DFT results

BaCu2As2 (barium copper arsenide) (I4/mmm, no. 139), relaxed using the r2SCAN functional
functional: LAK
ρ₀λ product along a (constant mean free path approximation): 13.1 ×10⁻¹⁶ Ω m²
ρλ along the c axis at constant λ: 24.3 ×10⁻¹⁶ Ω m²
ratio λ/⟨σ⟩ of mean free path to direction-averaged conductivity (constant λ): 15.4 ×10⁻¹⁶ Ω m²

Ca-Cu-In compound CaCu4In (F-43m, no. 216)
functional: RPBE
remark: not checked against measurements
ρ₀λ figure of merit in the constant-mean-free-path approximation: 12.0 ×10⁻¹⁶ Ω m²

Y-Pt-Ga compound Y3Pt2Ga9 (Immm, no. 71), r2SCAN-optimized geometry with lattice parameters a < b < c
functional: r2SCAN+SOC
ρ₀λ product along a (constant mean free path approximation): 16.0 ×10⁻¹⁶ Ω m²
resistivity–mean free path product for transport along b, constant-λ approximation: 18.6 ×10⁻¹⁶ Ω m²
ρλ along the c axis at constant λ: 37.4 ×10⁻¹⁶ Ω m²
ratio λ/⟨σ⟩ of mean free path to direction-averaged conductivity (constant λ): 21.0 ×10⁻¹⁶ Ω m²

Y2CdGe2 (yttrium cadmium germanide) (P4/mbm, no. 127), relaxed using the r2SCAN functional
functional: hybrid DFT (HSE06)
ρ₀λ product along a (constant mean free path approximation): 40.1 ×10⁻¹⁶ Ω m²
ρλ along the c axis at constant λ: 21.3 ×10⁻¹⁶ Ω m²
ratio λ/⟨σ⟩ of mean free path to direction-averaged conductivity (constant λ): 31.0 ×10⁻¹⁶ Ω m²

Mg-Au compound Mg2Au (Pnma, no. 62), r²SCAN geometry, b < a < c setting
functional: hybrid DFT (HSE06)
ρ₀λ product along a (constant mean free path approximation): 11.8 ×10⁻¹⁶ Ω m²
resistivity–mean free path product for transport along b, constant-λ approximation: 10.1 ×10⁻¹⁶ Ω m²
ρλ along the c axis at constant λ: 10.1 ×10⁻¹⁶ Ω m²
ratio λ/⟨σ⟩ of mean free path to direction-averaged conductivity (constant λ): 10.6 ×10⁻¹⁶ Ω m²

ε-HfH2 (I4/mmm, no. 139), relaxed using the r2SCAN functional
functional: DFT (PBEsol)
ρ₀λ product along a (constant mean free path approximation): 18.8 ×10⁻¹⁶ Ω m²
ρλ along the c axis at constant λ: 17.5 ×10⁻¹⁶ Ω m²
ratio λ/⟨σ⟩ of mean free path to direction-averaged conductivity (constant λ): 18.4 ×10⁻¹⁶ Ω m²

La-Ir-In compound La2IrIn8 (P4/mmm, no. 123), relaxed using the r2SCAN functional
functional: hybrid DFT (HSE06)
ρ₀λ product along a (constant mean free path approximation): 14.4 ×10⁻¹⁶ Ω m²
ρλ along the c axis at constant λ: 35.8 ×10⁻¹⁶ Ω m²
ratio λ/⟨σ⟩ of mean free path to direction-averaged conductivity (constant λ): 18.0 ×10⁻¹⁶ Ω m²

Sc-Au compound ScAu4 (I4/m, no. 87), relaxed using the r2SCAN functional
functional: hybrid DFT (HSE06)
ρ₀λ product along a (constant mean free path approximation): 16.5 ×10⁻¹⁶ Ω m²
ρλ along the c axis at constant λ: 16.6 ×10⁻¹⁶ Ω m²
ratio λ/⟨σ⟩ of mean free path to direction-averaged conductivity (constant λ): 16.5 ×10⁻¹⁶ Ω m²

Pt-Pb compound PtPb2 (I4/mcm, no. 140), relaxed using the r2SCAN functional
functional: DFT (r2SCAN)
ρ₀λ product along a (constant mean free path approximation): 11.8 ×10⁻¹⁶ Ω m²
ρλ along the c axis at constant λ: 19.7 ×10⁻¹⁶ Ω m²
ratio λ/⟨σ⟩ of mean free path to direction-averaged conductivity (constant λ): 13.6 ×10⁻¹⁶ Ω m²

half-Heusler HfRuSb, relaxed using the r2SCAN functional
functional: DFT (PBEsol)
ρ₀λ figure of merit in the constant-mean-free-path approximation: 10.4 ×10⁻¹⁶ Ω m²

RhIn3 (P42/mnm), r2SCAN structure
functional: DFT (PBEsol)
ρ₀λ product along a (constant mean free path approximation): 47.8 ×10⁻¹⁶ Ω m²
ρλ along the c axis at constant λ: 32.3 ×10⁻¹⁶ Ω m²
ratio λ/⟨σ⟩ of mean free path to direction-averaged conductivity (constant λ): 41.2 ×10⁻¹⁶ Ω m²

Lu-Ru compound Lu3Ru (Pnma, no. 62), structure optimized with r2SCAN, axes chosen so that b > a > c
functional: LAK
ρ₀λ product along a (constant mean free path approximation): 53.4 ×10⁻¹⁶ Ω m²
resistivity–mean free path product for transport along b, constant-λ approximation: 27.4 ×10⁻¹⁶ Ω m²
ρλ along the c axis at constant λ: 45.8 ×10⁻¹⁶ Ω m²
ratio λ/⟨σ⟩ of mean free path to direction-averaged conductivity (constant λ): 39.0 ×10⁻¹⁶ Ω m²